Calculated properties

[LDA] Ge2 O8 Si1 Sn1 in No. 65, uniaxial [010] strain of +1.6%, laterally clamped: effective mass of electrons = 0.25 m_e